First-principles data

When a neutral Mo vacancy (site 1 of 4) in Mo2S3Se (R3m) (36-atom cell, from the pure elements) is calculated with r2SCAN+D3(BJ), the formation energy is 6.50 eV. We ran PBEsol on neutral Sn_{In} (site 3 of 4) in In₉SnBi₂ (No. 123) (pure-element reservoirs, 24-atom supercell) and found that its formation energy is -0.01 eV. When neutral Vac_{Ag} (site 1 of 3) in Sc₆Ag₅Bi (No. 71) (pure-element reservoirs, 24-atom supercell) is calculated with PBEsol (remark: doubtful: it relaxed to a cell whose proportions differ from the given one's by over 8%), the formation energy is 1.35 eV. When neutral Clᵢ in Cs₂RbAlCl₆ (No. 225) (pure-element reservoirs, 30-atom supercell) is calculated with LDA (remark: doubtful: it includes the strain energy of another functional's geometry), the formation energy is 0.13 eV.